First-principles data

NaLi<sub>2</sub>CrO<sub>4</sub> [I-42m] by r2SCAN+U => crystallographic density D<sub>x</sub> 2.83 g cm⁻³, energy above the convex hull of competing phases -1 meV atom⁻¹